Simulation summary

formula & symmetry & case & theory & remark & result \\
\hline
reaction AlH3(N(CH3)3)* → AlH2(N(CH3)3)* + H* on Al/Sc-terminated Al3Sc(111) precovered with 16.4 Al per nm² & - & in-plane cell area 1.16 nm² & harmonic transition-state theory on RPBE//rev-vdW-DF2 & the surface itself rearranges; the barrier may be too high, as the path starts above the reactants' lowest state; may be too fast, as any rise to the separated fragments isn't counted & log10 of the forward rate constant in s⁻¹ (200 °C) 6.9; log10 of the forward rate constant in s⁻¹ (300 °C) 7.9; log10 of the forward rate constant in s⁻¹ (400 °C) 8.6 \\
gas-phase ion-pair formation e⁻ + Ru(CO)2(PMe3) → Ru(CO)(PMe3)⁻ + CO⁺ + e⁻ & - & - & ωB97M-V//ωB97X-D3(BJ) & not checked against measurements & thermochemical threshold energy at 0 K 15.57 eV \\
electron-induced fragmentation of a free W(C6H6) molecule into a singly charged tungsten cation, neutral C6H6 and 2 outgoing electrons & - & - & CCSD(T)//ωB97X-D3(BJ) & not checked against measurements; some of this molecule's thresholds have a large triples correction; a ground state's spin is unsure & thermochemical threshold energy at 0 K 9.78 eV \\
amorphous Si3N4 surface with 4.3 F/nm² and 4.3 NH/nm² & - & etch step (*N)2SiF2 + CH3F(g) → (*N)SiF3 + *N(CH3) (CH3F breaking the Si-N back bond; once the site has reacted with 1 HF), Si center, neighbors before reaction F (1.58 Å), F (1.58 Å), N (1.72 Å) and N (1.74 Å), scission of the 1.72 Å bond, 1.16 nm² cell & r2SCAN+rVV10 & this method missed its lab check on barriers; its edge-sharing tetrahedra may be unusually reactive; one patch of a glass that a learned potential made; one site of one small amorphous model; the surface is metastable, as it has a lower form & activation barrier (from the adsorbed state) 2.73 eV; transition-state energy (relative to the separated reactants) 2.34 eV; reverse barrier 3.42 eV; overall barrier (largest rise from any state to a later one) 2.73 eV \\
a-InGaZnO (In:Ga:Zn = 2:1:1) & - & Ga atom (bonded to 4 O; 3.83 Å from the defect) at interstitial H (charge +1; as a hydroxyl; nearest metals In at 2.4 Å, In at 2.5 Å, Ga at 2.6 Å, In at 2.8 Å and In at 3.0 Å) & LAK on r2SCAN geometries & such values missed their lab check; a learned potential made the glass & quadrupole coupling C_Q of ⁷¹Ga 18.0 MHz \\
dissociative ionization of gaseous BH3(OH2) into BH2(OH2) + H⁺ + 2 e⁻ by electron impact & - & - & ωB97M-V//ωB97X-D3(BJ) & not checked against measurements & thermochemical threshold energy at 0 K 17.87 eV \\
protonation of adsorbed acac by N2H4* to form Hacac* and NH2NH* on Mo(111) & - & Hacac: acetylacetone (enol), acac: acetylacetonate & harmonic transition-state theory on optB88-vdW//rev-vdW-DF2 & the same calculation in rev-vdW-DF2 missed its lab check on barriers & log10 of the forward rate constant in s⁻¹ (200 °C, per site at unit coverages) 7.4; log10 of the forward rate constant in s⁻¹ (300 °C, per site at unit coverages) 8.3; log10 of the forward rate constant in s⁻¹ (400 °C, per site at unit coverages) 9.0; log10 of the backward rate constant in s⁻¹ (300 °C, per site at unit coverages) 7.7 \\
bare ruthenium(0001) & - & reaction Ru(dmbd)(CO)3 → C9H9O3Ru* + H* (by C-H scission; Ru(dmbd)(CO)3 = tricarbonyl(2,3-dimethylbutadiene)ruthenium) at a full inhibitor layer of 3-hexyne (bound by hexyne → C6H9* + ½ H2; 3.2 per nm²), A = 1.57 nm² per cell & optB88-vdW//r2SCAN+rVV10 & not checked against measurements; a product has no bond to the surface, and might desorb; the inhibitors move aside, over an unknown barrier & reaction energy (from the separated reactants to the adsorbed products) 0.82 eV \\
isolated B⁰–Ar⁰ atom pair & - & lowest of the calculated electronic states & scalar-relativistic r2SCAN & - & highest occupied orbital energy (1.3 Å apart) -3.56 eV; highest occupied orbital energy (1.4 Å apart) -3.57 eV; highest occupied orbital energy (1.5 Å apart) -3.59 eV; highest occupied orbital energy (1.6 Å apart) -3.62 eV; highest occupied orbital energy (1.8 Å apart) -3.72 eV; highest occupied orbital energy (2 Å apart) -3.87 eV \\
low-density amorphous InGaZnO4 (5.53 g/cm³) & - & Zn atom (neighbours O at 1.99, 2.00, 2.09, 2.11 and 2.11 Å; nearest metal Zn at 3.01 Å; 6.3 Å from the defect) at an O vacancy (charge +1; the missing O was bonded to 3 In and 1 Ga; nearest metals Ga at 2.2 Å, In at 2.3 Å, In at 2.4 Å, In at 2.8 Å and In at 3.0 Å) & HSE06 on r2SCAN geometries & not checked against measurements; a learned potential made the glass; the isotropic part lacks core polarization; this form is never the stable one in HSE06 & isotropic ⁶⁷Zn hyperfine coupling 7.2 MHz; principal ⁶⁷Zn hyperfine value (smallest in size) 5.6 MHz; principal ⁶⁷Zn hyperfine value (middle in size) 6.7 MHz; principal ⁶⁷Zn hyperfine value (largest in size) 9.4 MHz \\
solid Ti(C5H4SiMe3)(C7H7) (C5H4SiMe3 has SMILES C[Si](C)(C)c1cc[cH-]c1, C7H7 has SMILES C1=CC=C[CH-]C=C1) & - & molecular crystal, P21/c symmetry, primitive-cell Z = 4, hypothetical structure with the Zr analogue as template & rev-vdW-DF2 & this method missed its lab check on differences between like compounds; melting and decomposition are ignored; this method overstates metal-organics' vapor pressures, on average over tenfold; this functional's sublimation energies depend on the pseudopotentials & log10 of the vapor pressure in Pa (25 °C) -2.2; log10 of the vapor pressure in Pa (75 °C) 0.5; log10 of the vapor pressure in Pa (125 °C) 2.4; log10 of the vapor pressure in Pa (175 °C) 4.0; sublimation temperature at a vapor pressure of 1 Torr 389 K \\
gas-phase reaction HfCp2Cl2 + HOSiH2OSiH2OH → Hf(OSiH2OSiH2OH)CpCl2 + CpH & - & second reactant: a molecular model of a pair of neighbouring silanols; surface modeled: silica & ωB97X-D3(BJ) & - & Hf-C distance (reacting bond in the first reactant) 2.48 Å; Hf-C Mayer bond order (reacting bond in the first reactant) 1.80; Hirshfeld charge on the Hf in the first reactant 0.51 e; H-O distance (shorter reacting bond in the second reactant) 0.96 Å; H-O Mayer bond order (shorter reacting bond in the second reactant) 0.94; H-O distance (longer reacting bond in the second reactant) 0.97 Å \\
a-GaZnO (Ga:Zn = 5:1) & - & metal atom (of those within 4 Å) whose 1s level changes most at interstitial H (charge +1) & LAK on r2SCAN geometries & such values missed their lab check; a learned potential made the glass; some sites include a lasting rearrangement of the glass & size of the quadrupole coupling C_Q of ⁷¹Ga (highest of 4 sites where that is Ga) 20.5 MHz; scatter (1σ) of the size of the quadrupole coupling C_Q of ⁷¹Ga (over 4 sites where that is Ga) 4.3 MHz \\
zinc-blende indium(III) phosphide & F-43m, no. 216 & Si_P center, q = -1, defect density 1×10²⁰ cm⁻³, without phonon-carrier scattering & HSE06 (partly with r2SCAN force constants) + T-matrix and Boltzmann transport & the same calculation in r2SCAN missed its lab check on dopants that give free carriers; the defect's scattering is probably a little low; the change in the bonds probably reaches beyond the atoms calculated & reduction of the lattice thermal conductivity at 300 K 22 %; added thermal resistivity at 300 K 4.0 m K/kW \\
the gas-phase ion-pair formation e⁻ + IrCp(PF3) → IrCp⁺ + PF3⁻ + e⁻ & - & - & B2GP-PLYP-D3(BJ)//ωB97X-D3(BJ) & not checked against measurements; a ground state's spin is unsure & thermochemical threshold energy at 0 K 9.71 eV \\
FeSi-type RuSi & P213 & Se on Si's site & hybrid DFT (HSE06) & an unsure finite-size correction; spin-orbit coupling matters here, and is left out; a less sure level; this method missed its lab check & transition level above valence band (+2/+1) 0.39 eV; transition level below conduction band (+2/+1) 0.36 eV \\
bare Cu(111) & - & reaction [C4H9O3P]H* + RuO4 → [C4H9O3P]RuO3(OH)* at a full inhibitor layer of butylphosphonic acid (bound by BuPO3H2 → PC4H10O3* + ½ H2; 5.4 per nm²), less one molecule per cell,, 1.48 nm² cell & rev-vdW-DF2//r2SCAN+rVV10 & not checked against measurements; the reference layer relaxed to a lower form & reaction energy (from the separated reactants to the adsorbed products) -1.02 eV \\
the reaction SiH3CH2CHCH2* → SiH2CH2CHCH2* + H* on Si-terminated NiSi2(111) & - & - & harmonic transition-state theory on r2SCAN+rVV10//rev-vdW-DF2 & the same calculation in rev-vdW-DF2 missed its lab check on barriers & log10 of the forward rate constant in s⁻¹ (200 °C) 5.5; log10 of the forward rate constant in s⁻¹ (300 °C) 6.6; log10 of the forward rate constant in s⁻¹ (400 °C) 7.4; log10 of the backward rate constant in s⁻¹ (300 °C, per site at unit coverages) 0.0; log10 of the reaction probability per collision from the gas (300 °C) -1.4 \\
gas-phase Sr(O2CH)⁺ production via e⁻ + Sr(O2CH)2 → Sr(O2CH)⁺ + O2CH + 2e⁻ & - & - & r2SCAN-D4//ωB97X-D3(BJ) & not checked against measurements & thermochemical threshold energy at 0 K 10.41 eV \\
H-precovered GaN(0001) & - & reaction In(CH3)3(g) + H* → In(CH3)2* + CH4(g) (exchange with a surface group; the molecule's C atom bonds to the surface group's H atom, and the rest of the molecule stays on the surface) at a surface Ga atom, H coverage of 3/4 monolayer, surface supercell of 1.05 nm² & HSE06-D3(BJ)//r2SCAN+rVV10 & not checked against measurements; other bonds change too; the product isn't quite the equation's & reaction energy (from the separated reactants to the separated products) -0.16 eV; reaction energy (from the separated reactants to the adsorbed products, before desorption) -0.34 eV; desorption energy of the gaseous product 0.18 eV \\
bimolecular oxidative-addition reaction between PtCl2(CO)2(g) and SiH2Cl2(g) producing PtH(SiHCl2)Cl2(CO)2(g) & - & - & PW6B95-D3(BJ)//ωB97X-D3(BJ) & the same calculation in ωB97M-V missed its lab check on activation energies & activation enthalpy at 298 K (from separated reactants, singlet path) 97.7 kJ/mol \\
EtOH adsorbed on bare CoSi2(111), ending in a Si-Co-Si trilayer & - & coverage 0.91 per nm², intact & vdW-DF2 & not checked against measurements & adsorption energy (negative if bound) -0.34 eV \\
amorphous sp²-bonded BN & - & one H2 molecule, at one cell's bottleneck, in a ring of 9 B and 9 N atoms, centred 2.15 Å from the nearest atom of the undisturbed glass, closest contact H to N 1.96 Å & rev-vdW-DF2 on r2SCAN+rVV10 geometries & not checked against measurements; the glass is a bond-switching model; for the intact gas, which may also react with the glass & barrier to permeation (highest point of the easiest path through the glass, relative to the free gas) 0.46 eV; barrier to diffusion (highest point of the easiest path through the glass, relative to the lowest site) 0.61 eV \\
a-InGaZnO (In:Ga:Zn = 2:1:2) & - & H on metal at an O vacancy holding two H (charge 0) & DFT (r2SCAN) & such values missed their lab check, which had only other elements; a learned potential made the glass; some sites include a lasting rearrangement of the glass & size of the quadrupole coupling C_Q of ²H (mean over 8 sites) 0.065 MHz; size of the quadrupole coupling C_Q of ²H (lowest of 8 sites) 0.027 MHz; size of the quadrupole coupling C_Q of ²H (highest of 8 sites) 0.087 MHz; scatter (1σ) of the size of the quadrupole coupling C_Q of ²H (over 8 sites) 0.019 MHz \\
clean (001) surface of GaAs in the β2(2×4) structure & - & reaction AsH3(g) → AsH2* + H* (dissociative adsorption) at the two atoms of one dimer (bare As and bare As), one of the top dimers, in-plane cell area 2.55 nm² & HSE06-D3(BJ)//r2SCAN+rVV10 & not checked against measurements & reaction energy (from the separated reactants to the product) 1.16 eV \\
P42/mnm phase of SnO2 containing 1.1×10²¹ hydrogen atoms per cm³ in place of 2.08% of its oxygen atoms & - & periodically doped with neutral impurities, r2SCAN cell parameters from before doping, excluding SOC & TASK on r2SCAN geometries & the same calculation in HSE06 missed its lab check & optical effective mass along c (undoped host with as many electrons in rigid bands) 0.366 m_e; optical effective mass perpendicular to c (undoped host with as many electrons in rigid bands) 0.442 m_e \\
hydroxylated (-111) surface of monoclinic ZrO2, with 4.5 bridging OH groups per nm² & - & reaction [C4H10O3P]H* + MoO2Cl2 → [C4H10O3P]MoOCl2(OH)* at a full inhibitor layer of butylphosphonic acid (bound by BuPO3H2 + OH* → PC4H10O3* + H2O; 4.5 per nm²), less one molecule per cell,, 1.33 nm² periodic slab, gas held at 10 Pa & transition-state theory on HSE06-D3(BJ)//r2SCAN+rVV10 & not checked against measurements; a chelated product may be lower; an unconfirmed saddle; the product can fall back, so it assumes a further step that takes 1 s; the reference layer relaxed to a lower form; with estimated vibrations & log10 of the net rate per site in s⁻¹, ignoring competing reactions (250 °C) -13.1; log10 of the net rate per site in s⁻¹, ignoring competing reactions (400 °C) -13.5; log10 of the net rate per site in s⁻¹, ignoring competing reactions (550 °C) -13.7 \\
molybdenum disilicide (MoSi2) & I4/mmm, no. 139 & Sb_Si at the (110) stacking fault, one half-crystal displaced by 1/4[1-11] relative to the other & RPBE on r2SCAN geometries & not checked against measurements & segregation energy (on the site nearest the fault plane, negative if bound) 0.315 eV; segregation energy (on the lowest site near the fault, negative if bound) 0.033 eV \\
the gas-phase reaction Cr(PF3)4 → Cr(PF3)3 + PF3 & - & - & a collision-limit estimate on ωB97M(2)//PBE0-D3(BJ) & not checked against measurements; far from the other functionals; a ground state's spin is unsure & log10 of an upper bound on the high-pressure rate constant in s⁻¹ (200 °C) -4.4; log10 of an upper bound on the high-pressure rate constant in s⁻¹ (300 °C) 0.1; log10 of an upper bound on the high-pressure rate constant in s⁻¹ (400 °C) 3.3 \\
ordered In0.125Al0.875N & Cm, no. 8 & Cr_Al center, chemically ordered alloy, 4b site, 4 N neighbors, mean bond length 1.89 Å & DD-RSH-CAM & - & distance from the Cr atom to its nearest neighbour, N (charge +1) 1.83 Å; displacement of the Cr atom from the lattice site (charge +1) 0.03 Å; distance from the Cr atom to its nearest neighbour, N (charge 0) 1.93 Å; displacement of the Cr atom from the lattice site (charge 0) 0.05 Å; distance from the Cr atom to its nearest neighbour, N (charge -1) 2.07 Å; displacement of the Cr atom from the lattice site (charge -1) 0.07 Å \\
gas-phase addition of BH3 to MoOF4 to form MoH(BH2O)F4 & - & - & CCSD(T)//ωB97X-D3(BJ) & not checked against measurements; its basis overbinds saddles with such heavy atoms, so the barrier is probably too low & transition-state enthalpy at 298 K (relative to the separated reactants, singlet path, step 1 of 2) 17.8 kJ/mol \\
the aqueous oxidation of the Si-Ge bond of SiH2(GeH3)-GeH3 (a cluster model of SiGe) by H2SO5 & - & 3 further explicit waters, etchant at 1 mol/L, its parts already together, one-step oxidation & LC-ωPBE-D3(BJ)/SMD//B3LYP-D4 & this method missed its lab check; the change with temperature is unreliable; ωB97M-V's barriers for Ge and SiGe are far above those from measured etch rates & log10 of the Eyring rate per bond in s⁻¹ (80 °C, 1 mol/L of preassociated etchant) -11.3; log10 of the Eyring rate per bond in s⁻¹ (130 °C, 1 mol/L of preassociated etchant) -9.4 \\